DFT results

Crystal; Symmetry; Case; Functional; Remark; Result
amorphous InGaZnO4 (cooled at 270 K/ps); -; "Zn atom (bonded to 4 O; 2.46 Å from the defect) at interstitial H (charge -1; as H on metal; nearest metals Ga at 1.6 Å, Zn at 2.3 Å, Zn at 2.5 Å, In at 3.1 Å and Ga at 3.1 Å)"; HSE06 on r2SCAN geometries; "such values missed their lab check; a learned potential made the glass; usually not the lowest form at this charge"; ⁶⁷Zn quadrupole coupling C_Q (eQV_zz/h) -27.0 MHz
Cu₂O(100) slab with 5.6 bridge-bonded OH per nm² (native Cu oxide model); -; reaction Ru(acac)2(CO)2 → Ru(acac)(CO)2* + acac* (Ru(acac)2(CO)2 = bis(acetylacetonato)dicarbonylruthenium), slab cell with a surface area of 1.43 nm²; optB88-vdW//r2SCAN+rVV10; not checked against measurements; reaction energy before product desorption, relative to the separated reactants -0.29 eV
the gas-phase dissociative electron attachment e⁻ + Cu(thd) → Cu⁻ + thd; -; thd: 2,2,6,6-tetramethyl-3,5-heptanedionato; r2SCAN-D4//ωB97X-D3(BJ); not checked against measurements; Eth (thermochemical, 0 K) 2.26 eV
pristine Ir(111); -; "surface Ir atom (bonded to 9 Ir, and to Ga of the adsorbate; level with the adsorbate-free surface's top heavy atom; one of 2 alike) beside reacted GaCl3 (split into Cl2Ga (on Ir) and Cl (on Ir)), 0.98 nm⁻² coverage"; r2SCAN+rVV10; other products may be lower; "shortest Ir–Ir bond 2.68 Å; max. Ir-Ir bond distance 2.79 Å; Ir(surface)-Ga(adsorbate) bond distance 2.48 Å"
reaction Ru(dmbd)* + O* → Ru(CH3C(CH)C(CH2)CH3)* + OH* on Ru(10-11); -; dmbd: 2,3-dimethylbutadiene; harmonic transition-state theory on RPBE//rev-vdW-DF2; -; "log10(kf/s⁻¹) at 200 °C, per site at unit coverages 1.1; log10(kf/s⁻¹) at 300 °C, per site at unit coverages 3.3; log10(kf/s⁻¹) at 400 °C, per site at unit coverages 4.8; log10 of the reverse rate constant in s⁻¹ at 300 °C, per site at unit coverages 5.5"
HfCl₄ at the mono-H-terminated Si(111) surface, one H per topmost Si; -; molecularly adsorbed at 0.87 per nm²; RPA+rSE@PBEsol//r2SCAN+rVV10; not checked against measurements; adsorbate binding energy Eb (more negative = stronger binding) -0.40 eV
6-cation-layer free-standing (0001) slab of hexagonal wurtzite GaN (P63mc); -; 2×2 supercell, 3 OH⁻ adsorbed on the positive surface and as many H⁺ on the negative surface per 35 Å² cell; one-shot HSE06 on r2SCAN+rVV10 orbitals and geometries; "not checked against measurements; sensitive to the arrangement of H; the k-mesh can miss a band edge"; "EA (bulk band edge, positive polar face) 4.37 eV; electron affinity (EA) based on the bulk conduction band edge, on the face with negative polarisation charge 1.66 eV"
Mo(CO)₂(NO)/Mo(110) adsorption system; -; -; rev-vdW-DF2; some starts fell apart, so it may be short-lived; "d(Mo–O) in the adsorbate 2.08 Å; d(Mo–N) in the adsorbate 2.12 Å; d(N–O) in the adsorbate 1.45 Å"
gas-phase reaction cyclo[C(CH3)(SiCl3)CHCHCHCH] → cyclo[C(SiCl3)CHCHCHCH] + CH3; -; -; a collision-limit estimate on r2SCAN-D4//PBE0-D3(BJ) with Lindemann falloff; not checked against measurements; log k upper limit (base 10, k in s⁻¹) at 300 °C and 100 Pa N₂ -4.5
gaseous Ru(OAc)3⁻; -; singlet, anion of: tris(acetato)ruthenium; ωB97X-D3(BJ); -; "q_Hirshfeld(Ru) 0.37 e; Hirshfeld charge on each acetato ligand -0.46 e"
nickel monoaluminide; Pm3̄m; Ni–Al vacancy pair; DFT (PBEsol); "the same calculation in r2SCAN missed its lab check on diffusion in compounds; its lowest form is 2 × Ni vacancy plus Ni on Al's site; a lower path may exist"; "migration barrier Em 1.53 eV; diffusion activation energy Q, E_f + Em, stoichiometric composition at 300 °C 3.34 eV; activation energy for migration, measured from the lowest-lying metastable configuration on the path 1.43 eV; Esp − E_unrec, saddle point minus unreconstructed defect 0.82 eV"
reaction SiOC(CH3)(CHC(CH3)(O))* → acac* + Si* on Co/Si-terminated CoSi(100); -; acac: acetylacetonate; rev-vdW-DF2; -; "O-Si bond length in the transition state (breaking bond) 2.44 Å; rigid-slab imaginary frequency at the first-order saddle point, given as a positive number 83 1/cm; Q_ads^TS (Bader, net) -0.71 e; E_ZPE(TS) − E_ZPE(IS) -0.01 eV"
carborundum; P6₃mc; H_i at the Si-terminated core of the 30° Shockley partial of a basal-plane dislocation, 4H polytype, Burgers vector 1/3⟨1-100⟩, line along ⟨11-20⟩, glide plane (0001), core structure: glide set, with its core atoms paired along the line, one defect per 12.3 Å of line; HSE06 on r2SCAN geometries; the same calculation in r2SCAN missed its lab check in Si; "dislocation binding energy for a Fermi level 0.72 eV above the valence band maximum, positive if attractive 1.43 eV; dislocation binding energy for a Fermi level 2.96 eV above the valence band maximum, positive if attractive 0.28 eV"
SiO₂(0001) (α-quartz, bare, siloxane termination); -; reaction MeOH → OMe* + H* (dissociative adsorption), lateral cell size 1.44 nm²; r2SCAN+rVV10; "the saddle covers only part of the step; the saddle may be that of another motion"; "saddle-point distance R(H···O) of the bond formed in the reaction 0.98 Å; saddle-point distance R(O···Si) of the bond formed in the reaction 1.69 Å; TS bond length of the scissile H-O bond 2.16 Å; TS bond length of the scissile O-Si bond 2.00 Å"
surface decomposition of SiH₂I₂* to SiHI₂* + H* on the Si termination of CoSi₂(111); -; -; harmonic transition-state theory on optB88-vdW//rev-vdW-DF2; "the same calculation in rev-vdW-DF2 missed its lab check on barriers; the saddle is mainly another motion than the bond's breaking"; "200 °C forward rate constant, log10(k/s⁻¹) 8.6; 300 °C forward rate constant, log10(k/s⁻¹) 9.3; 400 °C forward rate constant, log10(k/s⁻¹) 9.7; log10 of the reverse rate constant in s⁻¹ at 300 °C, per site at unit coverages 0.7; log10 of the reactive sticking probability at 300 °C -2.4"
one N atom replacing one O atom in a-In₂O₃; -; at the oxygen site with four indium nearest neighbours at 2.12, 2.13, 2.26 and 2.36 Å prior to defect formation; HSE06 (relaxed in HSE06); "a learned potential made the glass; not checked against measurements, and a related check on crystals missed; one site in one model"; "energy change on filling the oxygen vacancy from ½N₂ (charge 0 before and -1 after, Fermi level at the conduction band edge, negative if favourable) 0.91 eV; energy change on filling the oxygen vacancy from ½N₂ (charge +2 before and -1 after, Fermi level at the conduction band edge, negative if favourable) 1.32 eV"
SiO₂ on fully strained Si₀.₇₅Ge₀.₂₅(110) (a∥ = a_Si); -; Si dangling bond (backed by three Si, a centre of the Pb family) near the interface, 0.7 Å into the Si0.75Ge0.25 from interface 2, total charge 0, reaction: Si• + H2 → Si-H + H; HSE06 + transition-state theory with a kT/h prefactor; "one path at one site in one model; the released atom ends up bonded, not free; this method missed its lab check"; "log₁₀ of the forward reaction rate (s⁻¹) including zero-point energy at 125 °C 2.4; log₁₀ of the forward reaction rate (s⁻¹) including zero-point energy at 400 °C 6.9; log10 kr (s⁻¹, ZPE-corrected, T = 125 °C) 7.1; log10 kr (s⁻¹, ZPE-corrected, T = 400 °C) 9.7"
the aqueous equilibrium [TaCl5(H2O)] + Cl⁻ ⇌ [TaCl6]⁻ + H2O; -; -; ωB97M-V/SMD//B3LYP-D4 with no outer waters; "this method missed its lab check; the method's mean absolute error on like measurements is 8.1 log units"; "log₁₀ K_bind (25 °C) 11.0; standard Gibbs free energy of reaction at 25 °C -63.0 kJ mol⁻¹"
the reaction AlCpCl2* → AlCl2* + (Cp)* on Al/Sc-terminated Al3Sc(111); -; -; harmonic transition-state theory on r2SCAN+rVV10//rev-vdW-DF2; "the same calculation in rev-vdW-DF2 missed its lab check on barriers; the surface itself rearranges; no saddle, as the path falls straight to the products"; "200 °C forward rate constant, log10(k/s⁻¹) 11.3; 300 °C forward rate constant, log10(k/s⁻¹) 11.4; 400 °C forward rate constant, log10(k/s⁻¹) 11.5; log10 of the reverse rate constant in s⁻¹ at 300 °C, per site at unit coverages 5.5; log10 of the reactive sticking probability at 300 °C 0.0"
LuNi₄B; P6/mmm; after r2SCAN structural relaxation; r2SCAN + spin-orbit coupling; -; ⟨vF⟩ 4.31 ×10⁵ m/s
the gas-phase ion-pair formation e⁻ + WSCl → WS⁺ + Cl⁻ + e⁻; -; -; r2SCAN-D4//ωB97X-D3(BJ); not checked against measurements; Eth (thermochemical, 0 K) 8.75 eV
clean Ge(001)-2×1; -; reaction Si3H8(g) → SiH(SiH3)2* + H* (dissociative adsorption) at neighbouring atoms of two dimers in one row (bare Ge and bare Ge), 2.56 nm² cell; r2SCAN+rVV10; this method missed its lab check on barriers; "activation barrier from the adsorbed state 0.57 eV; apparent activation energy (TS relative to the separated reactants) -0.19 eV; Ea,rev 1.56 eV; effective energy barrier (largest climb from any state to any later state on the path) 0.57 eV"
a 3-atom Co cluster on bare MgO(100); -; lowest form found, unreacted with the surface; r2SCAN+rVV10; this method missed its lab check; "Eb = [n E_adatom/slab − E_cluster/slab − (n − 1) E_slab]/n 0.76 eV; energy to remove one atom from the cluster as an isolated adatom 1.37 eV; binding energy per atom relative to free atoms (positive = bound) 2.36 eV"
Lu₅Sn₃; P6₃/mcm; after r2SCAN structural relaxation; r2SCAN meta-GGA; -; "Sharvin conductance per unit area through the (0001) plane 0.217 ×10¹⁵ S/m²; Sharvin conductance per unit area through the (101̄0) plane 0.176 ×10¹⁵ S/m²; Sharvin conductance per unit area through the (112̄0) plane 0.178 ×10¹⁵ S/m²; Sharvin conductance per unit area through the (101̄1) plane 0.206 ×10¹⁵ S/m²"
non-crystalline HfO₂ with 6.7 F atoms per square nanometre; -; ligand transfer F* + Zn(CH3)2 → CH3* + ZnF(CH3), which hands CH3 to a top Hf atom (originally bonded to 5 F and 1 O), A = 1.19 nm² per surface cell; transition-state theory on rev-vdW-DF2//r2SCAN+rVV10; "r2SCAN+rVV10 missed its lab check on barriers; a higher saddle may lie on the way; a lower path may exist; one patch of a glass that a learned potential made; the barrier may be largely the molecule's release from another site; the products lie above the transition state; the surface is metastable, as it has a lower form"; "lg(r/s⁻¹) per free surface site at 150 °C, starting from the gas at a pressure of 1 Torr -6.2; lg(r/s⁻¹) per free surface site at 250 °C, starting from the gas at a pressure of 1 Torr -4.7; lg(r/s⁻¹) per free surface site at 350 °C, starting from the gas at a pressure of 1 Torr -3.7; log10 k (k in s⁻¹) at 150 °C, starting from the adsorbed state -1.0; log10 k (k in s⁻¹) at 250 °C, starting from the adsorbed state 1.8; log10 k (k in s⁻¹) at 350 °C, starting from the adsorbed state 3.6"
gaseous TiF2(NH2)⁻; -; singlet, anion of: amidodifluorotitanium; B2GP-PLYP-D3(BJ)//ωB97X-D3(BJ); a ground state's spin is unsure; singlet-to-triplet electronic energy change -0.10 eV
gas-phase reaction SeHPh → Se + C6H6; -; -; ωB97M-V//PBE0-D3(BJ); not checked against measurements; "enthalpy of reaction at 298 K 147.2 kJ mol⁻¹; reaction Gibbs free energy at 298 K and 1 bar 118 kJ mol⁻¹; reaction Gibbs free energy at 500 K and 1 bar 98 kJ mol⁻¹; reaction Gibbs free energy at 700 K and 1 bar 78 kJ mol⁻¹"
acac adsorbed on Si-terminated IrSi(011) (axes b < a < c); -; acac: acetylacetonate; optB88-vdW//rev-vdW-DF2; the same calculation in rev-vdW-DF2 missed its lab check; E_form (ref. CH₄(g), H₂O(g), H₂(g)) 3.43 eV
bcc W(110) / 7 atomic planes of N-terminated rock-salt TiN(111) / fcc Cu(111) junction; -; layers given from bottom to top, coincidence supercell of 10:9:12 surface cells, strain ≤ 2.2%, close-packed directions rotated by 0° then 29° from one crystal to the next; PBEsol + Landauer transport; "the same calculation in r2SCAN missed its lab check on sharp joins of pure metals; an idealized interface"; "specific resistance (resistance × area) 9.51 fΩ m²; average electron reflection coefficient, incident from the bottom W 89.6 %; R̄ (incident from top Cu) 91.5 %; Landauer conductance per unit area 0.09516 ×10¹⁵ S/m²"
β-Si3N4(0001) with 6.0 NH2 and 6.0 NH per nm²; -; "N atom (in ClH7HfN3Si; bonded to H, Si and Hf) of the adsorbed product of the step Hf-N-H* + SiH2Cl2 → Hf-N-SiH2Cl* + HCl (earlier: HfCl4 binds at N-H and loses Cl as HCl, then NH3 replaces the grafted group's Cl with NH2, releasing HCl (three times)), coverage 0.67 per nm²"; HSE06 ΔSCF on r2SCAN+rVV10 geometries; "not checked against measurements; the product may have lower forms"; N 1s core-level shift with respect to N bound to 3 H atoms in gaseous NH₃ -5.58 eV
single Ca atom on bicrystalline freestanding monolayer h-BN, 21.8° tilt boundary, 5-7 ring structure with B-B bonds; -; at the site where it settles coming from above, 96 atoms per repeat unit of the sheet; HSE06+rVV10 on r2SCAN+rVV10 geometries; the cell has a second, opposite boundary; "highest occupied level relative to vacuum on the atom side -3.60 eV; lowest unoccupied molecular orbital (LUMO) energy with respect to the vacuum on the atom's side of the sheet -2.35 eV"
alpha-aluminium oxide; -; C-Cu pair (C_O–Cuᵢ), C1 geometry, q = -1; HSE06 at r2SCAN's lattice; -; average C–Al bond length over 3 bonds to the defect C 1.885 Å